Calculations on tantalum-doped In2O3 (Ia-3) with [Ta_In] = 1.9×10²¹ cm⁻³ (6.25% of that sublattice) (periodically repeated neutral dopants, site with 6 O neighbors and point symmetry 2, r2SCAN lattice constants of the pristine host, no SOC) with r2SCAN (remark: not checked against measurements; another form is close in energy, and other methods may prefer it; its carriers just fill a band of the ordered array, and might be free in a random alloy) yield a mean energy of the second-lowest Ta d level in the conduction band (above the valence band edge) of 4.80 eV, a bottom of the second-lowest Ta d level in the conduction band (above the valence band edge) of 4.42 eV, a top of the second-lowest Ta d level in the conduction band (above the valence band edge) of 5.51 eV, a filling of the second-lowest Ta d level in the conduction band of 0.0 % and a share on Ta of the second-lowest Ta d level in the conduction band of 49 %. With LAK on r2SCAN geometries, we obtain for SnO2 (P42/mnm) with a substitutional tantalum concentration of 1.7×10²¹ cm⁻³ (6.25% of the tin positions) (periodic charge-neutral doping, pristine r2SCAN lattice constants, SOC not included) (remark: not checked against measurements; dopant states pin the Fermi level, so the carrier count is an estimate) a mean energy of the second-lowest Ta d level in the conduction band (above the valence band edge) of 3.78 eV, a bottom of the second-lowest Ta d level in the conduction band (above the valence band edge) of 3.68 eV, a top of the second-lowest Ta d level in the conduction band (above the valence band edge) of 3.82 eV, a filling of the second-lowest Ta d level in the conduction band of 1 % and a share on Ta of the second-lowest Ta d level in the conduction band of 64 %.